r2SCAN+rVV10//rev-vdW-DF2 predicts that the dissociation step *CHC → *CH + *C on the (321) facet of Mo (remark: the same calculation in rev-vdW-DF2 missed its lab check) has an activation energy from the adsorbed reactant of 1.44 eV.